Computed values

α-cristobalite SiO2(101) with 4.9 single silanols per nm², band of the Si-O stretch of OH bonded to Si (mixed with the motion of the slab's own bonds; bend of OH bonded to Si; the higher in wavenumber of 2 such; 3 modes per cell) at the reacting site before the step O-SiMe3* + [AlMe2(OiPr)]2 → O-Al2Me3(OiPr)2* + SiMe4 (earlier: SiMe3(NMe2) binds at O-H and loses NMe2 as HNMe2), 1.6 nm² cell
functional: r2SCAN+rVV10
average interatomic distance in the bonds that stretch: 1.626 Å
axial component of the bond's Cartesian interatomic force constant: 27.0 eV/Å²
relative weight of the specified vibration in the band: 54 %